RPBE gives orthorhombic KBiZr₂O₆ (space group Pmm2) (remark: doubtful: it includes the strain energy of another functional's geometry) a formation energy of -2.45 eV per atom.
PBEsol predicts that cubic NaGeI₃ (space group Pm-3m) has a formation energy of -0.74 eV per atom.
PBEsol predicts that CrW3C2N2 (space group Fmm2) has a formation energy of -0.37 eV per atom.
SevenNet-l3i5 (machine-learned potential) gives RbLaRu2O6 (space group P4/mmm) a formation energy of -1.65 eV per atom.
PBEsol gives tetragonal In₂GaP₂As (space group I-4m2) a formation energy of -0.23 eV per atom.
r2SCAN predicts that tetragonal PtNiCuAl₃ (space group P4mm) (remark: doubtful: it includes the strain energy of another functional's geometry) has a formation energy of -0.63 eV per atom.
PBEsol predicts that Ta3SbO10 (space group Pmm2) (remark: doubtful: it includes the strain energy of another functional's geometry) has a formation energy of -2.45 eV per atom.
PBE+D3(BJ) gives trigonal Sn₃S₄Se₂ (space group P3m1) a formation energy of -0.48 eV per atom.